Computed values

We ran r2SCAN+rVV10 on Ti₃NbP₅ (titanium niobium phosphide) (P2₁/m) and found that its net magnetization is 0.00 μ_B/atom.
We ran r2SCAN on TiWSn4 (F222) and found that its net magnetization is 0.00 μ_B/atom.
When Be₃P₂ (beryllium phosphide) (P6₃/mmc) is calculated with r2SCAN, the net magnetization is 0.00 μ_B/atom.
We ran r2SCAN on YGaMoO6 (P212121) and found that its net magnetization is 0.00 μ_B/atom.
We ran r2SCAN on Co₃B₂ (cobalt boride) (Pnma) (remark: the magnetic order is undecided) and found that its net magnetization is 0.00 μ_B/atom.
We ran r2SCAN on intermetallic V₃Cr₅Ag₂ (P4/mmm) and found that its net magnetization is 0.32 μ_B/atom.
When Nb₈V₁₀Sn₅SbH₂ (Pmmm) is calculated with PBEsol, the net magnetization is 0.00 μ_B/atom.
When LaTm₄OsTe₄ (lanthanum thulium osmium telluride) (Cm) is calculated with r2SCAN+rVV10 (remark: 4f moments left out; the magnetic order is undecided), the net magnetization is 0.09 μ_B/atom.
We ran r2SCAN on SrLaAlTcO₆ (P2/m) and found that its net magnetization is 0.00 μ_B/atom.
We ran r2SCAN+U+rVV10 on BiMnF₆ (bismuth manganese fluoride) (P2₁) (remark: the magnetic order is undecided) and found that its net magnetization is 0.50 μ_B/atom.
When intermetallic Fe₃Pt (Pm3̄n) is calculated with r2SCAN, the net magnetization is 2.33 μ_B/atom. In the lab, Fe3Pt (Cu3Au (L1_2) type, ordered, Pm-3m) shows a saturation moment per atom of 2.2 μB (extrapolated to 0 K, magnetization).
We ran r2SCAN on CaRu₂O₅ (calcium ruthenium oxide) (Pbam) and found that its net magnetization is 0.00 μ_B/atom.
We ran r2SCAN+U on CrV₃O₇ (chromium vanadium oxide) (P1̄) (remark: the magnetic order is undecided) and found that its net magnetization is 0.64 μ_B/atom.
When Mo₅N₆ (molybdenum nitride) (P6₃22) is calculated with r2SCAN, the net magnetization is 0.00 μ_B/atom.
We ran r2SCAN+U+rVV10 on VSiF7 (P-3) (remark: the magnetic order is undecided) and found that its net magnetization is 0.22 μ_B/atom.
When MgCoCuZn₂As₃ (P1) is calculated with r2SCAN+rVV10 (remark: the magnetic order is undecided), the net magnetization is 0.02 μ_B/atom.
We ran r2SCAN+U on CuV₂O₆ (copper vanadium oxide) (P1̄) (remark: the magnetic order is undecided) and found that its net magnetization is 0.11 μ_B/atom.
We ran r2SCAN on Ag₂Cd₅SnO₈ (silver cadmium tin oxide) (I4/mmm) and found that its net magnetization is 0.00 μ_B/atom.
When CsRb5Te3 (Pnma) is calculated with HSEsol, the net magnetization is 0.00 μ_B/atom.
When ZnNbF₆ (zinc niobium fluoride) (P4₂nm) is calculated with r2SCAN (remark: the magnetic order is undecided), the net magnetization is 0.00 μ_B/atom.
We ran r2SCAN+rVV10 on Zn₂GaO₃(NO₃) (P3̄) and found that its net magnetization is 0.00 μ_B/atom.
We ran r2SCAN on intermetallic Mn₂CoZn (P1) (remark: the magnetic order is undecided) and found that its net magnetization is 0.57 μ_B/atom.
We ran r2SCAN on W₂ReOs₂C (tungsten rhenium osmium carbide) (P6̄m2) and found that its net magnetization is 0.00 μ_B/atom.
When Ga₃WN₅ (gallium tungsten nitride) (R3m) is calculated with r2SCAN, the net magnetization is 0.00 μ_B/atom.